## PtZnSi (Pnma)
r²SCAN results
photon-energy span of the hyperbolic band: 0.00 eV
CIELAB chroma C*$_{ab}$: 33
lightness L*: 90
CIELAB a*: -6
b*: 32
lowest of the three principal plasma energies: 6.91 eV

## Ca-Zn-Pb compound CaZnPb (P6$_3$mc)
r²SCAN results
photon-energy span of the hyperbolic band: 0.00 eV
CIELAB chroma C*$_{ab}$: 5
lightness L*: 86
CIELAB a*: -5
b*: 1
lowest of the three principal plasma energies: 1.17 eV

## zirconium selenide Zr$_2$Se$_3$ (R$\bar{3}$m)
r2SCAN+D4 results
photon-energy span of the hyperbolic band: 0.54 eV
CIELAB chroma C*$_{ab}$: 14
lightness L*: 56
CIELAB a*: 12
b*: -7
lowest of the three principal plasma energies: 1.02 eV

## Ti$_2$PTe$_2$ (R$\bar{3}$m)
r²SCAN results
photon-energy span of the hyperbolic band: 0.00 eV
CIELAB chroma C*$_{ab}$: 5
lightness L*: 73
CIELAB a*: 2
b*: -4
lowest of the three principal plasma energies: 1.20 eV